Simulation summary

compound; symmetry; case; theory; remark; work function [eV]; experiment
Sn; Pa-3; (110) surface, 8.5 Å film; r2SCAN; doubtful: the cells may differ in a second way, such as a distortion that only some of them made, so their differences needn't come from the stated change; 4.2; Sn (I41/amd): work function = 4.3 eV (clean surface)
tetragonal Au2Cu; #139; (001)-oriented surface, 16.5 Å thick film; r2SCAN; -; 4.9; -
trigonal ScTeI; #156; 2D sheet, 4-layer slab; r2SCAN+D3(BJ); doubtful; 3.6; -
YNi2Ge; P63/mmc; (10-10) surface, 10.5 Å film; LDA; -; 3.6; -
orthorhombic NbRhNi2; #59; (001)-oriented surface, 13.8 Å thick film; PBEsol; -; 4.7; -
orthorhombic HfNiGe; #62; (100)-oriented surface, 9.7 Å thick film; r2SCAN; -; 4.6; -
monoclinic HfZrTaS6; #8; 2D sheet, 2-layer slab; r2SCAN+D3(BJ); doubtful; 5.3; -
orthorhombic Ca2Zn3Ge; #26; (110)-oriented surface, 7.6 Å thick film; r2SCAN+SOC; -; 4.2; -
orthorhombic Mo3GeSi5; #44; (010)-oriented surface, 9.6 Å thick film; r2SCAN+SOC; -; 4.7; -
Ag3Cu2; P4/nmm; (101) surface, 8.4 Å film; r2SCAN; -; 4.2; -
In2S2Se; -; Sb substituting for Se in a sheet, 11.1% Sb; MS0; -; 6.1; -
CePdIn4; Cmcm; (110) surface, 4.4 Å film; PBEsol; -; 3.8; -
hexagonal TiCoGe; #186; (10-10)-oriented surface, 6.9 Å thick film; HSE06; -; 4.6; -
CaCo2P2; -; film, in (100) orientation,, slab thickness of about 8 Å, indexed in the ordered cell, Ca atoms nearest the surface replaced with Ba; r2SCAN; -; 2.8; -
Au2Ag; Cmcm; (100) surface, 4.1 Å film; WC; -; 4.9; -
tetragonal Fe3GaAl2; #123; (101)-oriented surface, 10.8 Å thick film; PBEsol; -; 4.2; -
tetragonal Ta4W5; #139; (101)-oriented surface, 6.1 Å thick film; PBEsol; -; 4.2; -
ε-FeSi-type NiSi; -; (001)-oriented surface, 6.7 Å thick film; PBEsol; -; 4.7; NiSi (Pnma): work function = 4.7 eV
trigonal Co2NiAl3; #156; (11-20)-oriented surface, 8.1 Å thick film; r2SCAN; doubtful; 4.3; -
HfTiSi4; F222; (110) surface, 6.3 Å film; PBEsol; -; 4.1; -
trigonal ZrNiAuAl; #164; (10-10)-oriented surface, 7.4 Å thick film; r2SCAN+SOC; -; 4.0; -
orthorhombic MnFe4; #69; (010)-oriented surface, 3.9 Å thick film; r2SCAN; doubtful; 4.8; -
PtIn2; Fm-3m; (311) surface, 9.6 Å film; HSE12; -; 4.4; -
HfTiMoNi; P4mm; (110) surface, 6.7 Å film; HISS+SOC; -; 4.2; -
hexagonal PdSn; #194; (10-10)-oriented surface, 3.5 Å thick film; PBEsol; -; 4.5; -
Sc3As2S; -; (10-10) film, about 10 Å thick ({211} on the underlying cubic axes), with In for the outermost Sc; HSE06; -; 4.9; -
monoclinic YAu4; #12; (100)-oriented surface, 10.0 Å thick film; r2SCAN+SOC; -; 4.6; -
orthorhombic WMo2Ge4Si2; #42; (100)-oriented surface, 9.2 Å thick film; HSE06; -; 4.3; -
tetragonal ordered NbW0.5Mo0.5; #123; (110)-oriented surface, 9.0 Å thick film; LDA; -; 4.8; -
tetragonal Pd2AuIn2; #127; (100)-oriented surface, 11.1 Å thick film; r2SCAN; -; 4.3; -
MgSc6Cu5; Cmmm; (010) surface, 20.8 Å film; HSE06; -; 3.5; -
VMo4; C2/m; (100) surface, 18.9 Å film; r2SCAN+SOC; -; 4.1; -